Calculated properties

Calculations on Nb2MoGa2 in P4/mbm with r2SCAN+SOC (remark: doubtful: it includes the strain energy of another functional's geometry) yield a ΔEf of -0.3 eV/atom.
Calculations on YPO4 in P6222 with LDA (remark: doubtful: it includes the strain energy of another functional's geometry) yield a ΔEf of -3.1 eV/atom.